When TlSe-type TlInS₂ (I4/mcm, tetragonal) is calculated with r2SCAN, the ΔH_f is -0.68 eV atom⁻¹.

We ran HSE06 without dispersion (on r2SCAN+rVV10's structures) on VS₂ (R3̄m, rhombohedral) (scheme: MBD-FI, parts: layers) and found that its E_exf (HSE06, no dispersion) is -0.9 meV/Å^2.

When AcNiC₂ (Amm2, orthorhombic) is calculated with r2SCAN, the volumetric mass density is 8.56 g/cm3, the formation energy with respect to competing phases is 4 meV atom⁻¹, the cohesive energy (E_coh) is 6.09 eV atom⁻¹ and the density of states at the Fermi level is 0.49 per eV per atom.

We ran r2SCAN+U on a (100) slab of beta-BiFeO₃ and found that its surface energy per unit area is 0.84 J/m2.